DFT results

We ran r2SCAN+D3 on amorphous As27Ge19Te44.3Se9.7 (remark: a learned potential made the glass) and found that its formation energy is 0.0452 eV/atom.
When amorphous Ge18Ga13Te55.2Se13.8 is calculated with r2SCAN+D3 (remark: a learned potential made the glass), the formation energy is -0.106 eV/atom.
When amorphous Si80Al15Ti5 oxynitride with 31% N is calculated with DFT (r2SCAN) (remark: a learned potential made the glass), the formation energy is -2.289 eV/atom.
When amorphous Ge32As18Sb10Te40 is calculated with r2SCAN+D3 (remark: a learned potential made the glass), the formation energy is 0.0582 eV/atom.
We ran DFT (r2SCAN) on amorphous Si oxide (remark: a learned potential made the glass) and found that its formation energy is -2.914 eV/atom.
We ran r2SCAN+D3 on amorphous Ge27Se55.5Te17.5 (remark: a learned potential made the glass) and found that its formation energy is -0.116 eV/atom.
We ran r2SCAN+D3 on amorphous Ge28As6Se66 (remark: a learned potential made the glass) and found that its formation energy is -0.159 eV/atom.
When amorphous Si0.58Y0.42O1.01N0.52 is calculated with DFT (r2SCAN) (remark: a learned potential made the glass), the formation energy is -2.614 eV/atom.